Simulation summary

- pyr-iron trifluoride: PBE+U density 2.60 g/cm³ [observed: FeF3 (D0_12, R-3c): density 3.52 g/cm³]
- tetragonal LaMnFeSi2 [No. 119]: r2SCAN meta-GGA density 5.80 g/cm³, cohesive energy 4.77 eV/atom, states at Fermi level 0.47 per eV per atom
- orthorhombic Eu3B2N4 [No. 71]: r2SCAN meta-GGA density 6.67 g/cm³, energy above competing phases 18 meV/atom, cohesive energy 5.51 eV/atom, states at Fermi level 0.69 per eV per atom
- CsCl-type cesium bromide: r2SCAN+rVV10 density 4.57 g/cm³, cohesive energy 3.19 eV/atom [observed: density 4.433 g/cm³ (single crystal, 300 K), cohesive energy 591 kJ/mol (heats of formation)]
- monoclinic PdZr2S4 [No. 6], spin-paired calculation: r2SCAN+rVV10 density 4.78 g/cm³, cohesive energy 5.63 eV/atom
- Zr6Ta3Mo2C9 [I4/mmm], no spin: r2SCAN meta-GGA density 9.06 g/cm³, cohesive energy 7.71 eV/atom, states at Fermi level 0.32 per eV per atom
- flinkite (Mn3(AsO4)(OH)4): r2SCAN+U density 3.69 g/cm³, energy above competing phases -8 meV/atom [observed: density 3.87 g/cm³ (flinkite, single crystal, measured specific gravity)]
- orthorhombic CaYScO4 [No. 74]: DFT (PBE) density 3.82 g/cm³, energy above competing phases 33 meV/atom, cohesive energy 6.60 eV/atom